alpha-Al2O3 [R-3c], C on Al's site next to La on Al's site, charge -1 | DFT-r2SCAN | Bader charge on a single O atom at 4.3 Å from the defect centre: -1.66 e